DFT results

## GeSn2O3 (P21/m)
DFT (PBEsol) results
ΔE_f: -1.30 eV atom⁻¹

## In3As2Sb (Imm2)
DFT (PBEsol) results
ΔE_f: -0.14 eV atom⁻¹